Calculated properties

When monoclinic Cs4H4Se3S [Cm] is calculated with r2SCAN+D3(BJ)-ATM (remark: doubtful: it includes the strain energy of another functional's geometry), the enthalpy of formation is -0.89 eV atom⁻¹.

We ran DFT-r2SCAN on monoclinic ScNa2SbTe4 [P2/m] and found that its enthalpy of formation is -0.98 eV atom⁻¹.

We ran SevenNet-0 (machine-learned potential) on monoclinic HfCaGeO5 [C2/c] and found that its enthalpy of formation is -2.84 eV atom⁻¹.

When orthorhombic Sn2SrBaSe6 [Amm2] is calculated with MACE-MPA-0 (machine-learned potential), the enthalpy of formation is -0.98 eV atom⁻¹.

When tetragonal NiTiSi4 [P4/mmm] is calculated with SCAN+rVV10, the enthalpy of formation is -0.36 eV atom⁻¹.

We ran DFT-PBEsol on orthorhombic YSc4N5 [Immm] and found that its enthalpy of formation is -2.01 eV atom⁻¹.

When BaIrSnO6 [P312] is calculated with DFT (LDA) (remark: not the ground state; doubtful), the enthalpy of formation is -1.92 eV atom⁻¹.

We ran DFT-PBEsol on K2TiNbO6 [Fm-3m] and found that its enthalpy of formation is -2.46 eV atom⁻¹.

When LaTi3 [Cmmm] is calculated with DFT-HSE06 (remark: doubtful: it relaxed to a cell whose proportions differ from the given one's by over 8%), the enthalpy of formation is 0.46 eV atom⁻¹.

When orthorhombic Hf2N2Se [Immm] is calculated with PET-MAD-S 1.6 (machine-learned potential), the enthalpy of formation is -1.88 eV atom⁻¹.

In experiments on Al3Co (phase not stated), the formation enthalpy is -36.4 kcal/mol (298 K). When orthorhombic Al3Co [Cmcm] is calculated with DFT-HSE06 (remark: doubtful: it includes the strain energy of another functional's geometry), the enthalpy of formation is -0.11 eV atom⁻¹.

When tetragonal SnNbHf2 [P4/mmm] is calculated with PET-OMat-S (machine-learned potential), the enthalpy of formation is -0.26 eV atom⁻¹.

When WMoSi2 [P-6m2] is calculated with DFT-r2SCAN, the enthalpy of formation is -0.15 eV atom⁻¹.

When tetragonal Zr2SrKO6 [P4/mmm] is calculated with DFT-PBEsol, the enthalpy of formation is -2.91 eV atom⁻¹.

When Sc2Ni2GeSi [P-6m2] is calculated with mBEEF (remark: doubtful: it includes the strain energy of another functional's geometry), the enthalpy of formation is -0.79 eV atom⁻¹.

When tetragonal AgCu3 [I4/mmm] is calculated with r2SCAN+rVV10, the enthalpy of formation is 0.10 eV atom⁻¹.

When rhombohedral Cu3Rh2 [R-3m] is calculated with DFT-HSE06, the enthalpy of formation is 0.04 eV atom⁻¹.

When monoclinic GaFrS2 [C2/c] is calculated with DFT-HSE06, the enthalpy of formation is -1.14 eV atom⁻¹.

We ran DFT-HSE06 on trigonal Ti2CrSiC4 [P3m1] and found that its enthalpy of formation is -0.01 eV atom⁻¹.

When trigonal Hg4Pb2STe5 [P3m1] is calculated with DFT-PBEsol, the enthalpy of formation is -0.11 eV atom⁻¹.

We ran vdW-DF3-opt2 on Zr5Nb3Pd2 [Amm2] and found that its enthalpy of formation is -0.14 eV atom⁻¹.

We ran r2SCAN+rVV10 on Mo2SeTe3 [Pm] and found that its enthalpy of formation is -0.39 eV atom⁻¹.

When Rb2SeCl4IBr [I4mm] is calculated with rSCAN, the enthalpy of formation is -1.19 eV atom⁻¹.

When M-type LuTaO4 [C2/c] is calculated with DFT-r2SCAN, the enthalpy of formation is -3.55 eV atom⁻¹.

When cubic Lu3MgO [Pm-3m] is calculated with DFT-r2SCAN, the enthalpy of formation is -1.23 eV atom⁻¹.

We ran DFT-r2SCAN on monoclinic TaNbTiN3 [Cm] and found that its enthalpy of formation is -1.41 eV atom⁻¹.

We ran PET-OMat-S (machine-learned potential) on rhombohedral ZnK2RbCsAs2 [R3m] and found that its enthalpy of formation is -0.44 eV atom⁻¹.

When monoclinic La2Si2O7 [C2/m] is calculated with DFT-HSE06, the enthalpy of formation is -3.37 eV atom⁻¹.

We ran r2SCAN+SOC on cubic Ti3Ge [Pm-3m] and found that its enthalpy of formation is -0.43 eV atom⁻¹.

We ran DFT-r2SCAN on orthorhombic AlMoB4 [Immm] and found that its enthalpy of formation is -0.22 eV atom⁻¹.

When cubic AgCa2Si [Fm-3m] is calculated with DFT-r2SCAN, the enthalpy of formation is -0.39 eV atom⁻¹.

We ran DFT-HSE06 on Hf3P4 [I-43d] (remark: doubtful: it includes the strain energy of another functional's geometry) and found that its enthalpy of formation is -1.13 eV atom⁻¹.